First-principles data

According to HISS, Ga4AlInN6 (space group Cmmm) (-0.8% uniaxial strain parallel to [001]) has a theoretical min. direct gap of 3.450 eV, an E_strained − E_unstrained of 0.542 meV/atom and a uniaxial stress σ (positive in tension) of -2.205 GPa.